Computed values

Calculations on As substituting for Si (site 4 of 4) in SnGe7Si4 (P3m1, trigonal) (1 out of 12) with DFT-PBEsol yield a lattice constant a of 4.030 Å, a lattice constant c of 19.64 Å, a mean distance from the doped site to its 4 nearest neighbours of 2.521 Å and a change in volume per atom of 1.024 %.
Calculations on a neutral Ge vacancy (site 8 of 9) in Ge3Si (Cm) (36-atom cell, Si-rich) with DFT-PBEsol (remark: doubtful: it includes the strain energy of another functional's geometry) yield a defect formation energy of 2.72 eV.